Within DFT (r2SCAN), Mo2Ta3W [P4/mmm] is found to have a states at Fermi level with spin-orbit coupling of 0.66 per eV per atom.